Simulation summary

At the MACE-MPA-0 (machine-learned potential) level, tetragonal AlCoCr (I4mm, tetragonal) (remark: doubtful: it relaxed to a cell whose proportions differ from the given one's by over 8%; without LO-TO splitting) shows a highest phonon wavenumber at q = 0 (without LO–TO splitting) of 306 cm⁻¹. According to r2SCAN, Y2GaAl4Si (Amm2) (-0.75% biaxial strain in the (001) plane) has an atomic volume of 18.9 A^3/atom. According to HSE06, orthorhombic PbFBr (Cmcm, orthorhombic) (remark: doubtful) has an electron effective mass of 0.35 m₀. According to optB86b-vdW, PbSnGePAs (P1) has a formation energy of 0.03 eV per atom. At the revTPSS level, monoclinic PdHfZr2Si4 (Pm, monoclinic) (+2.4% uniaxial strain along [100]) shows a N(E) within ~0.2 eV of EF of 0.452 states/eV per atom. At the r2SCAN level, cubic VTlAgF6 (F-43m, cubic) (-3% biaxial strain in the (111) plane) (remark: doubtful: the run may have ended in a false, metastable or unconverged electronic or spin state) shows a N(E) within ~0.2 eV of EF of 0.915 states/eV per atom and an elastic strain energy of 2.570 meV atom⁻¹. At the SevenNet-0 (machine-learned potential) level, tetragonal NiAl2 (I4/mcm, tetragonal) shows an atomic volume of 14.5 A^3/atom. According to PET-OMAD-S (machine-learned potential), monoclinic IrLa4SeS2 (P2/m, monoclinic) (remark: without LO-TO splitting) has a highest phonon wavenumber at q = 0 (without LO–TO splitting) of 244 cm⁻¹.